Computed values

Crystal  Space group  System  Theory  Remark  Surface energy per unit area [J m⁻²]
(010)-oriented NbP2 surface  C2/m  9.7 Å film  HSE06 hybrid DFT  doubtful: it includes the strain energy of another functional's geometry  2.03
(001)-oriented Sn2HfSiO8 surface  Immm  10.0 Å film  MACE-MPA-0+D3(BJ) (machine-learned potential)  -  1.22
(11-20)-oriented SnInAg surface  R3m  6.7 Å film  HSE06 hybrid DFT  doubtful: it includes the strain energy of another functional's geometry  0.31
(110)-oriented Al4CuCoRu2 surface  P4mm  6.3 Å film  HSE06 hybrid DFT  doubtful: it includes the strain energy of another functional's geometry  2.01
RuAl3  P42/mnm  (100) surface, 9.7 Å film  DFT-LDA  doubtful: it includes the strain energy of another functional's geometry  2.39
(110)-oriented Ir5Ta4Hf surface  P4/mmm  4.1 Å film  PET-OMat-S (machine-learned potential)  -  2.46
(100)-oriented Rh2YB2C surface  I4/mmm  5.6 Å film  HSE06 hybrid DFT  doubtful: it includes the strain energy of another functional's geometry  2.09
(11-20)-oriented La3GeS2 surface  P-3m1  6.4 Å film  HSE06 hybrid DFT  doubtful: it includes the strain energy of another functional's geometry  1.11
(010)-oriented Al2PdPt2Zr3Mg surface  Amm2  18.6 Å film  r2SCAN meta-GGA  -  2.13
(001)-oriented Ga2Mg5 surface  C2/c  9.1 Å film  MACE-MPA-0 (machine-learned potential)  -  0.67
(010)-oriented CdLiCsO2 surface  P-1  22.5 Å film  r2SCAN meta-GGA  -  0.57
(11-20)-oriented HfTe surface  P-6m2  7.4 Å film  HSEsol  doubtful: it includes the strain energy of another functional's geometry  1.24